Calculated properties

ordered Sn0.4Ge0.3Si0.3 (space group Imm2, no. 44) (uniaxial strain ∥ [001]: -1.5%) was studied in r²SCAN (remark: doubtful), where its electronic density of states near the Fermi level (within about 0.2 eV) equals 0.042 states/eV per atom.
MoNbTaSi6 (space group P2, no. 3) (uniaxial strain ∥ [001]: -1%) was studied in PBEsol, where its electronic density of states near the Fermi level (within about 0.2 eV) equals 0.337 states/eV per atom, its E(ε) − E(0) equals 1.628 meV/atom and its stress along the uniaxial loading direction (positive for tension) equals -3.543 GPa.
Within SCAN, ordered Zr0.75Ti0.25N (space group Pm-3m, no. 221) is found to have an electronic density of states near the Fermi level (within about 0.2 eV) of 0.386 states/eV per atom.
Within PBEsol, ScTaInC (space group P63mc) is found to have an electronic density of states near the Fermi level (within about 0.2 eV) of 0.281 states/eV per atom.
corundum-type V2O3 (space group R-3c) was studied in r2SCAN+rVV10 (remark: doubtful), where its electronic density of states near the Fermi level (within about 0.2 eV) equals 0.582 states/eV per atom and its near-E_F spin polarization equals 98.79 %.
NiLaSi (space group I41md, no. 109) (-3% (001) biaxial strain) was studied in LDA, where its electronic density of states near the Fermi level (within about 0.2 eV) equals 0.760 states/eV per atom, its E(ε) − E(0) equals 17.56 meV/atom and its mean in-plane stress σ_∥ (positive = tensile) equals -4.648 GPa.
In2CdGeO6 (space group P-6m2, no. 187) (external pressure of 7.5 GPa) was studied in LDA, where its electronic density of states near the Fermi level (within about 0.2 eV) equals 0.088 states/eV per atom.
Within PBEsol, SnGe (space group I212121) (-1.6% biaxial strain in the (001) plane) is found to have an electronic density of states near the Fermi level (within about 0.2 eV) of 0.057 states/eV per atom, an E(ε) − E(0) of 4.205 meV/atom and a mean in-plane stress σ_∥ (positive = tensile) of -1.432 GPa.
NbGaO2Se2 (space group Cmmm, no. 65) was studied in revPBE (remark: doubtful), where its electronic density of states near the Fermi level (within about 0.2 eV) equals 0.094 states/eV per atom.
GeInSbSe4 (space group I-4m2, no. 119) was studied in PW91, where its electronic density of states near the Fermi level (within about 0.2 eV) equals 0.197 states/eV per atom.
AlInB2Sb4 (space group Cm, no. 8) was studied in PBEsol, where its electronic density of states near the Fermi level (within about 0.2 eV) equals 0.135 states/eV per atom.
Within PBE, Y6PbSn (space group P4/mmm) is found to have an electronic density of states near the Fermi level (within about 0.2 eV) of 1.523 states/eV per atom, a VRH shear modulus G of 23.27 GPa, a Hill-averaged Young's modulus of 60.42 GPa, a second-order elastic constant C11 of 72.37 GPa, a second-order elastic constant C12 of 38.55 GPa and a second-order elastic constant C13 of 38.60 GPa.
Within PBE+D3(BJ), TiSnTe4 (space group P2/m) (+1% uniaxial strain along [010]) is found to have an electronic density of states near the Fermi level (within about 0.2 eV) of 0.533 states/eV per atom, an E(ε) − E(0) of 0.526 meV/atom and a stress along the uniaxial loading direction (positive for tension) of 0.630 GPa.
Within PBEsol, OsCo4N4 (space group P-43m, no. 215) (lattice fixed to that of Mg4OsN4) (remark: doubtful) is found to have an electronic density of states near the Fermi level (within about 0.2 eV) of 0.785 states/eV per atom, a near-E_F spin polarization of -53.30 % and a maximum spin magnetic moment on a single atom of 1.856 μB.
Within PBEsol, In4CuAu (space group I422, no. 97) is found to have an electronic density of states near the Fermi level (within about 0.2 eV) of 0.402 states/eV per atom.
Si4C3Ge (space group Pmm2, no. 25) (external pressure of 4 GPa) was studied in rev-vdW-DF2, where its electronic density of states near the Fermi level (within about 0.2 eV) equals 0.121 states/eV per atom.
GaAuSTe (space group R3m, no. 160) (external pressure of 1 GPa) was studied in r2SCAN+rVV10, where its electronic density of states near the Fermi level (within about 0.2 eV) equals 0.089 states/eV per atom.
Within revPBE, SnCdAgIr (space group P21, no. 4) (-1.6% (100) biaxial strain) is found to have an electronic density of states near the Fermi level (within about 0.2 eV) of 0.259 states/eV per atom.
Nb2AsP (space group Imm2) (+0.8% biaxial strain in the (001) plane) was studied in PBEsol (remark: doubtful), where its electronic density of states near the Fermi level (within about 0.2 eV) equals 0.171 states/eV per atom and its avg. Fermi velocity v_F equals 3.183 10⁵ m/s.
Within LDA, VTaCN (space group P3m1, no. 156) (+4.5% (10-10) biaxial strain) is found to have an electronic density of states near the Fermi level (within about 0.2 eV) of 0.726 states/eV per atom and an avg. Fermi velocity v_F of 2.651 10⁵ m/s.
Within PBE, CoSc3C4 (space group Immm, no. 71) (-2% (001) biaxial strain) is found to have an electronic density of states near the Fermi level (within about 0.2 eV) of 0.375 states/eV per atom, an E(ε) − E(0) of 11.99 meV/atom and a mean in-plane stress σ_∥ (positive = tensile) of -8.743 GPa.
PbGe2SnTe5 (space group P3m1, no. 156) was studied in rev-vdW-DF2, where its electronic density of states near the Fermi level (within about 0.2 eV) equals 0.498 states/eV per atom.
Ni2CoSi6 (space group I4/mmm, no. 139) (-1% (110) biaxial strain) was studied in LDA, where its electronic density of states near the Fermi level (within about 0.2 eV) equals 0.170 states/eV per atom.
Within PBEsol, chromium monosulfide (space group P63/mmc, no. 194) is found to have an electronic density of states near the Fermi level (within about 0.2 eV) of 0.730 states/eV per atom, an avg. Fermi velocity v_F of 2.815 10⁵ m/s and a maximum spin magnetic moment on a single atom of 2.323 μB. Experiment gives CrS (monoclinic, C2/c) an ordered moment of 3.4 μB (for Cr, neutron diffraction).